Within r2SCAN+D3(BJ)-ATM, the (001) surface of RbNaCdO2 (space group C2/c) (7.2 Å film) is found to have an E$_{surf}$ of 0.66 J/m2.
Within r2SCAN meta-GGA, a (001)-oriented surface of Y$_2$MgTe$_4$ (space group C2/m, No. 12) (13.1 Å thick film) is found to have an E$_{surf}$ of 1.04 J/m2.
Within SevenNet-0+D3(BJ) (machine-learned potential), a (11-20)-oriented surface of Be$_2$MgP$_2$ (space group P-3m1, No. 164) (9.1 Å thick film) is found to have an E$_{surf}$ of 1.32 J/m2.
Within HSE06 hybrid DFT, the (10-10) surface of Zn3S2Se (space group P31m) (11.5 Å film) is found to have an E$_{surf}$ of 0.35 J/m2.
A (001)-oriented surface of InPdSr (space group Pnma, No. 62) (8.5 Å thick film) was studied in DFT (PBEsol), where its E$_{surf}$ equals 0.92 J/m2.
A (110)-oriented surface of NiSc$_2$Mg (space group P4/mmm, No. 123) (6.8 Å thick film) was studied in DFT (PBEsol), where its E$_{surf}$ equals 1.25 J/m2.
The (010) surface of Zr5NbC6 (space group C2/m) (4.9 Å film) was studied in PET-OMat-S (machine-learned potential), where its E$_{surf}$ equals 3.05 J/m2.
Within r2SCAN meta-GGA, a (010)-oriented surface of FeSr$_2$BaO$_5$ (space group Immm, No. 71) (5.8 Å thick film) is found to have an E$_{surf}$ of 1.19 J/m2.
Within r2SCAN meta-GGA, a (010)-oriented surface of silver(II,III) oxide (space group P2$_1$/c, No. 14) (13.8 Å thick film) is found to have an E$_{surf}$ of 1.13 J/m2.
A (010)-oriented surface of HgCsBrI$_2$ (space group P2$_1$/m, No. 11) (10.1 Å thick film) was studied in r2SCAN meta-GGA, where its E$_{surf}$ equals 0.08 J/m2.
Within r2SCAN+D3(BJ)-ATM, a (10-10)-oriented surface of Al$_3$CuY$_2$ (space group P6$_3$/mmc, No. 194) (9.5 Å thick film) is found to have an E$_{surf}$ of 1.48 J/m2.
Within DFT (PBEsol), a (100)-oriented surface of CuCsF$_3$ (space group I4/mcm, No. 140) (6.5 Å thick film) is found to have an E$_{surf}$ of 0.23 J/m2.